Calculated properties

compound & space group & system & measured & method & magnetization M [μB per atom] \\
\hline
CaFeF$_4$ & I4/mcm & -1.2% (001) biaxial strain & - & DFT (PBEsol) & 0.67 \\
Co & Fm$\bar{3}$m & - & saturation moment per atom 1.7 μB (fcc, bulk phase value) & DFT (PBEsol) & 1.63 \\